{"compound": "amorphous HfO2 with 6.7 F per nm²", "system": "Mo atom (bonded to 6 F, and to O of the surface) of intact adsorbed MoF6, coverage 0.84 per nm²", "method": "r2SCAN ΔSCF on r2SCAN+rVV10 geometries", "remark": "not checked against measurements; one small patch, and a learned potential made the glass; the surface is metastable, as it has a lower form; a bond of the surface opens; less sure for a transition metal in a compound", "Mo 3d5/2 initial-state shift vs. Mo bound to 6 F in MoF6(g) [eV]": -1.27}
{"compound": "bare Si(100), with buckled dimers (p(2×2))", "system": "Mo atom (in ClMoO2; bonded to 2 O and Cl, and to Si of the surface) of reacted MoO2Cl2 (split into ClMoO2 (on Si) and Cl (on Si)), coverage 0.85 per nm²", "method": "r2SCAN ΔSCF on r2SCAN+rVV10 geometries", "remark": "not checked against measurements; other products may be lower; about the mean of a spin-split line; less sure for a transition metal in a compound", "ΔE_initial(Mo 3d5/2) relative to Mo bonded to 2 O and 2 Cl in MoO2Cl2(g) [eV]": -2.14}